Calculated properties

- B2Al8P2SbAs7 [Pm]: MACE-MPA-0 (machine-learned potential) VRH shear modulus G 34.02 GPa, VRH Young's modulus 89.56 GPa, frequency of the highest optical mode at Γ in the computed cell 470.4 1/cm, mixing energy relative to BAl4PSb4 and BAl4PAs4 in the R3m structure 15.61 meV atom⁻¹, ν_VRH 0.316, empirical Vickers hardness estimate 5.137 GPa
- Ti7CuAl6 [P2/m], point defect V(Ti)^{0} (site 2 of 4), 28-atom cell, from the pure elements: r2SCAN+rVV10 (remark: doubtful: it includes the strain energy of another functional's geometry) E_f 2.1 eV
- Cd2MnHgTe4 [Pmm2]: LDA largest on-site spin moment 4.619 Bohr magnetons
- RuCoNi (010) surface [Pmm2], 8.9 Å film: PBEsol work function Φ 4.9 eV
- Zn2In3 (100) surface [P4/mbm], 3.6 Å film: r2SCAN (remark: doubtful) D(E) averaged from about 0.2 eV below to about 0.2 eV above EF 0.659 states/eV per atom
- RbNaHg2Br6 [R-3], point defect Ga(Hg), 1 in 8: HSE06 calculated largest gap near EF 2.023 eV, total magnetization of the cell 1 Bohr magnetons, largest on-site spin moment 0.397 Bohr magnetons
- Y3NiAl3 [P-1]: r2SCAN D(E) averaged from about 0.4 eV below to about 0.4 eV above EF 0.795 states/eV per atom
- AgCu9 [Pmmm], point defect V(Ag)^{0}, 40-atom cell: PBEsol D(E) averaged from about 0.4 eV below to about 0.4 eV above EF 0.301 states/eV per atom
- WRh3 (111) surface [Pm-3m], 11.0 Å film: vdW-DF3-opt2 (remark: doubtful: it includes the strain energy of another functional's geometry) E_surf 2.6 J/m2
- Hf8Al [I4/mmm]: MACE-MPA-0 (machine-learned potential) atomic volume 21 Å³ per atom
- FeCoSi (10-10) surface [P-62m], 10.1 Å film: HSE06 (remark: doubtful: the run may have ended in a false, metastable or unconverged electronic or spin state) magnetization M 1.2 Bohr magnetons per atom
- Rh3CuAl2 [P4/mmm], point defect V(Rh)^{0} (14-fold site), 24-atom cell, from the pure elements: HSE06 (remark: doubtful: it includes the strain energy of another functional's geometry) E_f 2.5 eV
- CaPtAl4 [P21/m], point defect Zn(Al) (4-fold site), 1 in 16: r2SCAN substitution energy 0.6 eV
- Nb12MoAl3 [Pmmm], point defect V(Al)^{0} (site 1 of 2), 32-atom cell, from the pure elements: r2SCAN E_f 4.3 eV
- rhombohedral trinickel diselenide (0001) surface [R32], 14.2 Å film: HSE06 calculated band gap 0.0 eV
- AgZn3InS5 [P1], point defect Se(S) (site 2 of 10), 1 in 20: HSE06 a 6.477 Å, b lattice parameter 6.843 Å, c 10.47 Å, ⟨dNN⟩ (dopant site, 4-fold coordination) 2.473 Å, volumetric strain based on volume per atom 0.820 %
- CoNi2 [Immm]: HISS calculated band gap 0.0 eV
- La2IrAg (11-20) surface [R-3m], 4.2 Å film: HISS work function Φ 3.0 eV
- Sc5Rh2Au [Fmmm]: HSE06 D(E) averaged from about 0.4 eV below to about 0.4 eV above EF 0.625 states/eV per atom
- Fr2CuF6 [Fm-3m], point defect O(F), 1 in 24: r2SCAN avg. dopant–NN distance 1.763 Å, volumetric strain based on volume per atom 0.162 %
- Zr3NbN4 [R-3m], (11-20) surface, 8.0 Å film: HSE06 D(E) averaged from about 0.2 eV below to about 0.2 eV above EF 0.405 states/eV per atom
- monoclinic 1T'-tungsten telluride: r2SCAN+rVV10 atomic volume 26 Å³ per atom
- CaPd4Ga6 [P-6m2]: PBEsol E_f -0.6 eV per atom
- MnAu2Zn, (110)-oriented slab, about 9 Å thick, with Pt for the outermost Au: r2SCAN magnetization M 1.1 Bohr magnetons per atom